Task: estimate the DFT-LDA result for MnVCo6Al4 (I4/mmm).
Answer: D(E) averaged from about 0.4 eV below to about 0.4 eV above E_F 0.779 states/eV per atom, spin polarisation near the Fermi level 9.80 % and highest spin moment of any atom 2.740 μB

Q: What does r2SCAN+rVV10 give for HfTi4S4Se6 (P3m1)?
A: The D(E) averaged from about 0.4 eV below to about 0.4 eV above E_F is 0.286 states/eV per atom.

Q: What does r²SCAN give for Al1 Ga1 Ru2 (P4/mmm)?
A: The D(E) averaged from about 0.4 eV below to about 0.4 eV above E_F is 0.766 states/eV per atom, the modulus of rigidity (Hill average) is 112.2 GPa, the VRH-averaged elastic modulus E is 289.0 GPa, the largest normal-mode wavenumber at the simulation cell's Brillouin-zone center is 346.5 cm⁻¹, the mixing enthalpy with respect to Pm3̄m RuAl and Pm3̄m RuGa is -5.529 meV/atom and the polycrystalline Poisson's ratio ν (Hill average) is 0.287.

Q: What does OFR2 give for Hf3 N1 (P6₃22)?
A: The D(E) averaged from about 0.4 eV below to about 0.4 eV above E_F is 0.496 states/eV per atom.

Q: What does GGA-PBEsol give for Hf1 Si4 Zr7 (Amm2)?
A: The D(E) averaged from about 0.4 eV below to about 0.4 eV above E_F is 0.571 states/eV per atom, the modulus of rigidity (Hill average) is 93.79 GPa, the VRH-averaged elastic modulus E is 228.8 GPa, the largest normal-mode wavenumber at the simulation cell's Brillouin-zone center is 340.3 cm⁻¹, the mixing enthalpy with respect to I4/mcm Hf₂Si and I4/mcm Zr₂Si is 0.800 meV/atom and the polycrystalline Poisson's ratio ν (Hill average) is 0.220.

Task: estimate the BEEF-vdW result for La2 Rh1 (Pnnm).
Answer: D(E) averaged from about 0.4 eV below to about 0.4 eV above E_F 1.118 states/eV per atom

Task: estimate the HISS result for BC8 germanium.
Answer: D(E) averaged from about 0.4 eV below to about 0.4 eV above E_F 0.073 states/eV per atom and largest normal-mode wavenumber at the simulation cell's Brillouin-zone center 271.4 cm⁻¹

Task: estimate the HSE result for Al2 Co1 (Fm3̄m).
Answer: D(E) averaged from about 0.4 eV below to about 0.4 eV above E_F 0.463 states/eV per atom

Q: What does HSE give for S4 Se6 Ti2 W3 (P3m1)?
A: The D(E) averaged from about 0.4 eV below to about 0.4 eV above E_F is 0.307 states/eV per atom.

In the lab, Zn (P63/mmc) shows a plasma energy of 10 eV.
Task: estimate the GGA-PBEsol result for face-centered cubic zinc.
Answer: D(E) averaged from about 0.4 eV below to about 0.4 eV above E_F 0.315 states/eV per atom, unscreened plasma energy averaged over polarisation directions 11.69 eV and orientation-averaged ρλ product 5.823 10⁻¹⁶ Ω m²

Q: What does DFT-LDA give for C6 Si3 Ta2 Ti1 (P3m1) (+1.2% shear strain between [0001] and [11-20])?
A: The D(E) averaged from about 0.4 eV below to about 0.4 eV above E_F is 0.317 states/eV per atom.

Q: What does r²SCAN give for Pd8 Zr1 (I4/mmm)?
A: The D(E) averaged from about 0.4 eV below to about 0.4 eV above E_F is 0.837 states/eV per atom and the largest normal-mode wavenumber at the simulation cell's Brillouin-zone center is 195.4 cm⁻¹.

Task: estimate the AM05 result for Al1 Ta5 (Cmmm).
Answer: D(E) averaged from about 0.4 eV below to about 0.4 eV above E_F 0.962 states/eV per atom

Task: estimate the MS2 result for C2 Ir1 (Immm).
Answer: D(E) averaged from about 0.4 eV below to about 0.4 eV above E_F 0.348 states/eV per atom

Task: estimate the HSE result for Fe1 Ni1 Sb1 (P6̄2m) (remark: not the ground state).
Answer: D(E) averaged from about 0.4 eV below to about 0.4 eV above E_F 0.248 states/eV per atom, spin polarisation near the Fermi level 5.47 % and highest spin moment of any atom 3.400 μB

Q: What does r²SCAN give for LaMo5 (P4/mmm)?
A: The D(E) averaged from about 0.4 eV below to about 0.4 eV above E_F is 0.985 states/eV per atom and the largest normal-mode wavenumber at the simulation cell's Brillouin-zone center is 245.9 cm⁻¹.

Task: estimate the DFT-LDA result for C3 Ge1 Mo1 Ti1 (P3m1) (-1.6% biaxial strain in the (0001) plane).
Answer: D(E) averaged from about 0.4 eV below to about 0.4 eV above E_F 0.209 states/eV per atom

Q: What does WC give for Hf1 Mo3 N6 Nb2 (P312)?
A: The D(E) averaged from about 0.4 eV below to about 0.4 eV above E_F is 0.367 states/eV per atom.

Q: What does optB86b-vdW give for In2 N2 P3 Sc3 (C2/m)?
A: The D(E) averaged from about 0.4 eV below to about 0.4 eV above E_F is 0.162 states/eV per atom.

Task: estimate the GGA-PBEsol result for Cr4 In1 (P1̄) (remark: doubtful: it relaxed to a cell whose proportions differ from the given one's by over 8%).
Answer: D(E) averaged from about 0.4 eV below to about 0.4 eV above E_F 0.818 states/eV per atom and largest normal-mode wavenumber at the simulation cell's Brillouin-zone center 310.9 cm⁻¹

Q: What does OFR2 give for Ga1 Hf1 Sb1 (P4/nmm)?
A: The D(E) averaged from about 0.4 eV below to about 0.4 eV above E_F is 0.698 states/eV per atom.

Task: estimate the r²SCAN result for Ge1 Pd2 (P4/nmm).
Answer: D(E) averaged from about 0.4 eV below to about 0.4 eV above E_F 0.198 states/eV per atom and largest normal-mode wavenumber at the simulation cell's Brillouin-zone center 277.4 cm⁻¹

Q: What does HSE give for Ba2Ca8ZnCd (I4/mmm)?
A: The D(E) averaged from about 0.4 eV below to about 0.4 eV above E_F is 0.897 states/eV per atom, the largest normal-mode wavenumber at the simulation cell's Brillouin-zone center is 169.8 cm⁻¹ and the mixing enthalpy with respect to P4/mmm BaCa₄Zn and P4/mmm BaCa₄Cd is 2.015 meV/atom.

Task: estimate the HSE result for Ca8 Ge1 P2 Sn1 (I4/mmm) (at 3 GPa).
Answer: D(E) averaged from about 0.4 eV below to about 0.4 eV above E_F 0.316 states/eV per atom